With phonons at Γ and the response to a field (r2SCAN+rVV10), we obtain for ZnBeTe2 (P-4m2) (temperature: 900, carriers: electrons, doping: 19) a static permittivity, as AMSET was given it of 9.3 and a polar phonon's effective energy of 33 meV.